First-principles data

compound & symmetry & system & method & remark & surface formation energy [J/m^2] \\
\hline
monoclinic BiCaKCl$_{6}$(100) surface & P2$_{1}$ & - & DFT (r2SCAN) & perhaps lowered by a distortion & 0.20 \\
HgZnSeS & R3m & (01-18) surface & DFT (r2SCAN) & - & 0.22 \\
orthorhombic YNaSiO$_{4}$(101) surface & Pnma & - & DFT (r2SCAN) & - & 1.14 \\
rock salt ScSe(100) surface & - & - & DFT (r2SCAN) & - & 0.44 \\
monoclinic InPd$_{2}$Y$_{4}$Ge$_{4}$(311) surface & C2/m & - & DFT (r2SCAN) & - & 1.18 \\
La3RhPd & P21/c & (10-2) surface & DFT (r2SCAN) & - & 0.71 \\
La3GaO6 & Cmc21 & (201) surface & DFT (r2SCAN) & - & 1.10 \\
tetragonal MnGeO$_{4}$(100) surface & I4$_{1}$md & - & r2SCAN+U & - & 1.15 \\
PrNiZn & P-62m & (11-20) surface, no spin & DFT (r2SCAN) & - & 1.16 \\
Lu3Mn3Ga2Si & P-62m & (21-30) surface & DFT (r2SCAN) & - & 1.67 \\
monoclinic AlRh$_{2}$Sr$_{2}$(100) surface & C2/c & - & DFT (r2SCAN) & - & 0.85 \\
tetragonal ordered InSb$_{0.5}$As$_{0.5}$(110) surface & P$\bar{4}$m2 & - & r2SCAN+rVV10 & - & 0.71 \\
orthorhombic Cd$_{3}$Cs$_{2}$Te$_{4}$(010) surface & Ibam & - & r2SCAN+rVV10 & - & 0.32 \\
tetragonal GaCo$_{4}$Fe$_{3}$(113) surface & P4/mmm & - & DFT (r2SCAN) & - & 2.62 \\
cubic NbHfSrBaO$_{6}$(210) surface & F$\bar{4}$3m & - & DFT (r2SCAN) & - & 1.36 \\
monoclinic ZrCu$_{2}$Te$_{3}$(20$\bar{1}$) surface & C2/m & - & DFT-PBEsol & - & 0.22 \\